DFT results

| crystal | case | theory | remark | theoretical band gap of the undoped host [eV] |
|---|---|---|---|---|
| In2O3 (Ia-3) with La on 3.12% of the In sites (9.5×10²⁰ cm⁻³) | periodic array of neutral dopants, site beside 6 O, at the undoped r2SCAN lattice, site symmetry 2, no spin-orbit coupling | HSE06 on r2SCAN geometries | not checked against measurements | 2.587 |
| B-doped Si (Fd-3m, 7.7×10²⁰ cm⁻³, 1.56 at.% substitutional B) | periodically repeated neutral dopants, lattice constants fixed at the undoped r2SCAN values, no SOC | TASK on r2SCAN geometries | not checked against measurements | 1.024 |